We ran PBEsol+DMFT on the (0001) surface of Pd3AuSb8 (R-3) (11.3 Å film) and found that its calculated E_gap is 0.0 eV.
When orthorhombic SrCaY4O8 (Amm2) is calculated with LDA, the calculated E_gap is 3.0 eV.
When a substitutional copper impurity at the silver site (Cu_Ag) (site 2 of 3) in hexagonal Ni2AgIn (P-6m2) (site fraction 1/9) is calculated with r2SCAN, the a is 5.053 angstrom, the lattice parameter c is 8.780 angstrom, the average bond length at the dopant site (9 nearest neighbors) is 2.679 angstrom and the lattice volume change on a per-atom basis is -0.952 %.
We ran HSE06 on a substitutional cadmium impurity at the tungsten site (Cd_W) in huanzalaite (MgWO4) (site fraction 1/4) (remark: doubtful: it includes the strain energy of another functional's geometry) and found that its substitution energy E_sub is 12.8 eV.
When monoclinic Sn12GaGe17C6 (Cm) is calculated with r2SCAN, the DOS near EF (about ±0.4 eV) is 0.089 states/eV per atom.
When the (100) facet of tetragonal LaIrGe2Si (I4mm) (thickness t = 8.8 Å) is calculated with vdW-DF2 (remark: doubtful: it includes the strain energy of another functional's geometry), the surface energy is 0.7 J/m^2.
We ran LDA on the (100) facet of tetragonal BaWFeP2 (I-4m2) (thickness t = 3.8 Å) (remark: doubtful: it includes the strain energy of another functional's geometry) and found that its surface energy is 1.6 J/m^2.
We ran r2SCAN on a neutral Al-on-Mo antisite in Ti4MoAl3 (P4/mmm) (32-atom cell) (remark: doubtful: a label or description may not fit the structure that was computed) and found that its average outward breathing displacement of the defect's nearest neighbours is 0.002 angstrom.
When the (010) facet of orthorhombic TiNbNi (Ima2) (thickness t = 6.1 Å) is calculated with optB88-vdW, the DOS near EF (about ±0.2 eV) is 1.214 states/eV per atom.
When the (10-10) facet of trigonal MgCd2S3 (P-3m1) (thickness t = 13.1 Å) is calculated with r2SCAN, the surface energy is 1.0 J/m^2.
We ran HSE06 on the neutral selenium vacancy (V_Se) (site 3 of 6) in β-KP2SbSe6 (P2_1) (supercell of 40 atoms) and found that its calculated largest Eg near the Fermi energy is 2.206 eV and its calculated energy gap between occupied and unoccupied states is 2.206 eV.
When Zr2InAl (I4/mmm) is calculated with PET-OMat-S (machine-learned potential), the Hill-averaged shear modulus GH is 46.05 GPa, the E_Hill is 119.1 GPa, the elastic modulus C11 is 127.6 GPa, the elastic modulus C12 is 76.37 GPa, the elastic modulus C13 is 79.28 GPa and the elastic modulus C33 is 139.9 GPa.